First-principles data

Pd3Pt2Au in P4/mmm, no. 123 | r2SCAN | bare Drude plasma energy 6.00 eV | lowest principal unscreened plasma frequency 5.39 eV | plasmonic quality factor −ε1/ε2 at 633 nm 0.91 | solar energy absorption of an opaque layer 24 % | visible transmittance T_vis at a film thickness of 10 nm 22 % | hyperbolic window width 0.00 eV
BaNiCuZn in R3m, no. 160 | r2SCAN | bare Drude plasma energy 3.91 eV | lowest principal unscreened plasma frequency 2.24 eV | lowest plasmon frequency 7.65 eV | plasmonic quality factor −ε1/ε2 at 633 nm 0.46 | solar energy absorption of an opaque layer 40 % | visible transmittance T_vis at a film thickness of 10 nm 37 %
Y3ScPd2 in Immm, no. 71 | r2SCAN | bare Drude plasma energy 2.92 eV | lowest principal unscreened plasma frequency 1.77 eV | lowest plasmon frequency 11.19 eV | plasmonic quality factor −ε1/ε2 at 633 nm 0.45 | solar energy absorption of an opaque layer 46 % | visible transmittance T_vis at a film thickness of 10 nm 38 %
PtCuZn2 in P4/mmm, no. 123 | r2SCAN | bare Drude plasma energy 7.95 eV | lowest principal unscreened plasma frequency 7.43 eV | lowest plasmon frequency 15.05 eV | plasmonic quality factor −ε1/ε2 at 633 nm 1.8 | solar energy absorption of an opaque layer 25 % | visible transmittance T_vis at a film thickness of 10 nm 49 %
LiThPt2Ga2 in P-3m1, no. 164 | r2SCAN | bare Drude plasma energy 4.64 eV | lowest principal unscreened plasma frequency 3.89 eV | lowest plasmon frequency 14.14 eV | plasmonic quality factor −ε1/ε2 at 633 nm 0.60 | solar energy absorption of an opaque layer 37 % | visible transmittance T_vis at a film thickness of 10 nm 38 %
Sc2PdGa in Fm-3m, no. 225 | r2SCAN | bare Drude plasma energy 5.47 eV | lowest plasmon frequency 13.28 eV | solar energy absorption of an opaque layer 48 % | visible transmittance T_vis at a film thickness of 10 nm 44 % | average interband ε₂ between 800 and 2500 nm 8.3
BaAu4Al in C2/m | r2SCAN | bare Drude plasma energy 3.91 eV | lowest principal unscreened plasma frequency 3.59 eV | plasmonic quality factor −ε1/ε2 at 633 nm 0.35 | solar energy absorption of an opaque layer 38 % | visible transmittance T_vis at a film thickness of 10 nm 28 % | hyperbolic window width 0.00 eV
WMnCoIr in Pmmm | r2SCAN | bare Drude plasma energy 5.14 eV | lowest principal unscreened plasma frequency 4.84 eV | lowest plasmon frequency 15.91 eV | solar energy absorption of an opaque layer 37 % | visible transmittance T_vis at a film thickness of 10 nm 10 % | hyperbolic window width 0.00 eV
B2 LaHg | r2SCAN | bare Drude plasma energy 4.82 eV | lowest plasmon frequency 7.50 eV | plasmonic quality factor −ε1/ε2 at 633 nm 0.33 | solar energy absorption of an opaque layer 36 % | visible transmittance T_vis at a film thickness of 10 nm 29 % | average interband ε₂ between 800 and 2500 nm 32
Sr2Ag4In5 in Fmmm, no. 69 | r2SCAN | bare Drude plasma energy 4.37 eV | lowest principal unscreened plasma frequency 4.13 eV | lowest plasmon frequency 9.98 eV | plasmonic quality factor −ε1/ε2 at 633 nm 0.66 | solar energy absorption of an opaque layer 30 % | visible transmittance T_vis at a film thickness of 10 nm 28 %
Y4GeAs2S in P2/m, no. 10 | r2SCAN | bare Drude plasma energy 2.00 eV | lowest principal unscreened plasma frequency 1.79 eV | lowest plasmon frequency 16.33 eV | solar energy absorption of an opaque layer 63 % | visible transmittance T_vis at a film thickness of 10 nm 43 % | hyperbolic window width 0.00 eV
Sc6PtSe2 in P-62m | r2SCAN | bare Drude plasma energy 2.24 eV | lowest principal unscreened plasma frequency 1.35 eV | lowest plasmon frequency 9.99 eV | plasmonic quality factor −ε1/ε2 at 633 nm 0.29 | solar energy absorption of an opaque layer 45 % | visible transmittance T_vis at a film thickness of 10 nm 35 %
Y4Mg3Ni2 in P2/m, no. 10 | r2SCAN | bare Drude plasma energy 2.96 eV | lowest principal unscreened plasma frequency 2.05 eV | lowest plasmon frequency 12.20 eV | plasmonic quality factor −ε1/ε2 at 633 nm 0.30 | solar energy absorption of an opaque layer 40 % | visible transmittance T_vis at a film thickness of 10 nm 32 %
Fe6GeSi in P4/mmm | r2SCAN | bare Drude plasma energy 5.28 eV | plasmonic quality factor −ε1/ε2 at 633 nm 0.25 | solar energy absorption of an opaque layer 38 % | visible transmittance T_vis at a film thickness of 10 nm 22 % | average interband ε₂ between 800 and 2500 nm 30
Rh4PtZn2Ga in P4/mmm, no. 123 | r2SCAN | bare Drude plasma energy 4.34 eV | lowest principal unscreened plasma frequency 4.20 eV | plasmonic quality factor −ε1/ε2 at 633 nm 0.23 | solar energy absorption of an opaque layer 36 % | visible transmittance T_vis at a film thickness of 10 nm 18 % | hyperbolic window width 0.00 eV
quadruple perovskite CeCu3Mn4O12 | r2SCAN+U | bare Drude plasma energy 2.49 eV | solar energy absorption of an opaque layer 71 % | visible transmittance T_vis at a film thickness of 10 nm 60 % | average interband ε₂ between 800 and 2500 nm 5.8